First-principles data

We ran a mean-field microkinetic model on optB88-vdW//rev-vdW-DF2 (worse than guessing on published processes) on thermal atomic layer deposition of NbSi₂ from NbI₅, followed by Si₂Cl₆ and then H₂, on the Si-terminated NbSi₂(10-12) surface (doses: 10 Pa for 2 s then 100 Pa for 10 s then 100 Pa for 10 s, with 5 s purges) (remark: this model missed its lab check; saturation is unsure, as dense layers rebuild the surface; etching; that may be false, as this functional puts deposition too far uphill; the amount may depend on the film's assumed reach) and found that its net Nb gain per ALD cycle at a substrate temperature of 300 °C is -5.0 atoms/nm², its net Si gain per ALD cycle at a substrate temperature of 300 °C is -10 atoms/nm², its net Nb gain per ALD cycle at a substrate temperature of 400 °C is -5.0 atoms/nm² and its net Si gain per ALD cycle at a substrate temperature of 400 °C is -10 atoms/nm².